With HSE06 hybrid DFT, we obtain for Cu₂Ti₃ in I4/mmm (2 GPa) a calculated band gap of 0.00 eV.